bare Mo(110) slab, reaction MoCl5 → MoCl4* + Cl* at a full inhibitor layer of butanoic acid (bound by nPrCOOH → C4H7O* + O* + ½ H2; 3.9 per nm²), lateral cell area: 1.54 nm² by optB88-vdW//r²SCAN+rVV10 (remark: not checked against measurements; other bonds change too; the inhibitors move aside, over an unknown barrier) => ΔE, separated reactants → adsorbed products -1.30 eV
amorphous HfO₂ with 6.7 OH/nm², hexafluoroacetylacetone (enol) adsorbed, lateral cell area: 1.19 nm² by transition-state theory on rev-vdW-DF2//r²SCAN+rVV10 (remark: not checked against measurements; one patch of a glass that a learned potential made) => Arrhenius activation energy for molecular desorption (250 °C) 0.78 eV, log10 k_des (k_des in s⁻¹) for desorption of the intact molecule at 150 °C 8.8, log10 k_des (k_des in s⁻¹) for desorption of the intact molecule at 250 °C 10.6, log10 k_des (k_des in s⁻¹) for desorption of the intact molecule at 350 °C 11.7, log10 k_des (k_des in s⁻¹) for desorption of the intact molecule at 450 °C 12.6
non-crystalline In–Ga–Zn oxide with [In]:[Ga]:[Zn] = 5:1:3, Zn atom (bonded to 3 O; to 4 O without the defect; 2.32 Å from the defect) at an O vacancy holding one H (charge +1; as H on metal; the missing O was bonded to 1 Ga and 2 Zn; nearest metals Ga at 1.8 Å, Zn at 2.0 Å, Zn at 2.3 Å, Zn at 2.9 Å and Zn at 3.2 Å) by HSE06 on r²SCAN geometries (remark: such values missed their lab check; a learned potential made the glass) => ⁶⁷Zn C_Q 47.6 MHz
amorphous-phase SiO₂, θ(F) = 4.1 nm⁻², ligand transfer F* + SiHCl(CH3)2 → Cl* + SiHF(CH3)2, which hands Cl to a top Si atom (originally bonded to 3 O and 1 F), lateral cell area of 1.45 nm² by r²SCAN+rVV10 (remark: one patch of a glass that a learned potential made) => ΔZPE of activation from the adsorbed state -0.02 eV, zero-point energy correction to the transition-state energy, relative to the separated reactants 0.02 eV, ZPVE correction to the adsorption energy before reaction 0.03 eV, zero-point contribution to the reaction energy with reactants and products both at infinite separation -0.02 eV
5-layer stack of MoS2 in AbA BcB CbC AcA CaC stacking, site order: bottom to top, uppercase = anion by r²SCAN+rVV10 (remark: not checked against measurements) => change in average atomic-site electrostatic potential from layer 1 to layer 2 (numbered from the bottom up) -47.4 mV, charge transfer (CT) in electrons from lower layer 1 to upper layer 2 1.70 ×10¹² cm⁻², change in average atomic-site electrostatic potential from layer 2 to layer 3 (numbered from the bottom up) 0.3 mV, charge transfer (CT) in electrons from lower layer 2 to upper layer 3 0.00 ×10¹² cm⁻², change in average atomic-site electrostatic potential from layer 3 to layer 4 (numbered from the bottom up) 55.5 mV, charge transfer (CT) in electrons from lower layer 3 to upper layer 4 -1.77 ×10¹² cm⁻²
the gas-phase dissociative ionization e⁻ + AlMe2(CF3) → AlMe2⁺ + CF3 + 2 e⁻ by ωB97M-V//ωB97X-D3(BJ) (remark: not checked against measurements) => 0 K thermochemical threshold energy 9.70 eV
Cl substituting for Co at the Σ9 (221)[1-10] symmetric tilt grain boundary in fluorite CoSi2, 2.36 solute atoms per nm² by r²SCAN + Landauer transport (remark: this method missed its lab check on pure metals' clean boundaries; the solute changed the boundary's structure; may not be converged) => impurity-induced excess boundary resistance (resistance × area) 1.59 fΩ m², area-specific resistance 3.57 fΩ m², average probability of electron reflection 74.4 %, G/A (Landauer) 0.2081 ×10¹⁵ S/m²
Al(N(CH₃)₂)F₂ adsorbed on Al-terminated RuAl(100) by detailed balance with unit sticking on RPBE//rev-vdW-DF2 (remark: the same calculation in rev-vdW-DF2 missed its lab check on binding energies) => desorption rate constant at 200 °C, log10(k/s⁻¹) -1.3, desorption rate constant at 300 °C, log10(k/s⁻¹) 2.2, desorption rate constant at 400 °C, log10(k/s⁻¹) 4.6